a B$_{2}$Co$_{2}$Sc(001) slab (space group #139) was studied in r²SCAN, where its adsorption energy of intact CH$_{4}$ (r²SCAN) equals -0.25 eV.
a CdO$_{4}$Sc$_{2}$(130) slab (space group #63) was studied in r²SCAN, where its adsorption energy of intact CH$_{4}$ (r²SCAN) equals -0.16 eV.
Within r²SCAN, an O$_{6}$TaTi$_{2}$(110) slab (space group #136) is found to have an adsorption energy of intact CH$_{4}$ (r²SCAN) of -0.18 eV.
Within r²SCAN, a CoGe$_{2}$Yb(110) slab (space group #63) is found to have an adsorption energy of intact CH$_{4}$ (r²SCAN) of -0.28 eV.